Calculated properties

[DD-RSH-CAM] MgZn5Se2Te4 in P3m1, +2.4% biaxial strain in the (0001) plane, other dimensions held: calculated direct gap Eg,dir = 1.852 eV
[DFT (LDA)] ordered Hf0.5Zr0.5O2 in Cmmm, sheared by +0.75% between the [100] and [001] axes: calculated direct gap Eg,dir = 3.568 eV
[DFT (PBEsol)] CsKI2O6 in Pm: volume per atom = 18.3 Å^3/atom
[DFT (LDA)] HfVSnS6 in Cm: maximum local spin moment = 0.827 μB
[PET-OMat-S (machine-learned potential)] RuTaSi in Pnma: compression modulus = 227 GPa
[MS-PBEl] Al3Co3MoW in Pmm2 (remark: doubtful: it includes the strain energy of another functional's geometry): E_f = -0.16 eV atom⁻¹
[rVV10] PbH3F2NOS in P-1, P = 0.5 GPa: calculated direct gap Eg,dir = 3.745 eV
[PET-OMAD-S (machine-learned potential)] HgPb3S4 in P4/mmm: volume per atom = 24.4 Å^3/atom